Q: What does DFT (r2SCAN) give for FeP (iron(III) phosphide) (I4/mmm, No. 139)?
A: The net spin moment is 0.00 μ_B/atom.

Q: What does DFT-PBEsol give for TaMnIr6 (P4/mmm, No. 123) (UUD spin structure)?
A: The net spin moment is 0.12 μ_B/atom.

Task: estimate the MS-PBEl result for LaMnTiSi2 (I-4m2, No. 119) (using the LaMnTiGe2 cell parameters) (remark: doubtful).
Answer: net spin moment 0.37 μ_B/atom

Task: estimate the DFT-PBEsol result for CrMnAs2 (Pmn21) (+1% biaxial strain in the (100) plane).
Answer: net spin moment 0.75 μ_B/atom

Task: estimate the optB88-vdW result for AgFeRh4Al2 (P4/mmm).
Answer: net spin moment 0.55 μ_B/atom

Task: estimate the LAK result for K3MoS4 (I-43m, No. 217).
Answer: net spin moment 0.12 μ_B/atom

Task: estimate the HISS result for Tl2MnSiS4 (I-42m) (on the lattice of Tl2MnSiSe4).
Answer: net spin moment 0.00 μ_B/atom

Q: What does DFT (r2SCAN) give for PbPr2Sc2O7 (I4/mmm) (at 4 GPa)?
A: The net spin moment is 0.33 μ_B/atom.

Task: estimate the DFT (LDA) result for CuNi5Zn2 (I4/mmm, No. 139).
Answer: net spin moment 0.00 μ_B/atom

Task: estimate the r²SCAN+SOC result for YCo2Mg3 (P6/mmm, No. 191).
Answer: net spin moment 0.52 μ_B/atom

Q: What does DFT (r2SCAN) give for Sr2MnReO6 (Fm-3m, No. 225) (at 4 GPa) (remark: doubtful)?
A: The net spin moment is 0.20 μ_B/atom.
Measurements on Sr2MnReO6 (double perovskite, P21/c) at ambient pressure find a saturation moment per atom of 0.28 μB (4.2 K, at 5 T).

Task: estimate the v2-sregTM result for ordered Ta0.5Nb0.5MnCr (Imm2, No. 44).
Answer: net spin moment 0.38 μ_B/atom

Q: What does DFT-PBEsol give for ordered Cs0.25Rb0.75GdO2 (R-3m, No. 166)?
A: The net spin moment is 1.75 μ_B/atom.

Q: What does hybrid DFT (HSE06) give for TiMoHfO9 (P4mm) (on the lattice of TiMoIrO9) (remark: doubtful: it relaxed to a cell whose proportions differ from the given one's by over 8%)?
A: The net spin moment is 0.33 μ_B/atom.

Task: estimate the DFT (r2SCAN) result for LaMn2SiN (Cmcm).
Answer: net spin moment 0.00 μ_B/atom

Q: What does DFT-PBEsol give for VSiCSn (Pmm2, No. 25)?
A: The net spin moment is 0.69 μ_B/atom.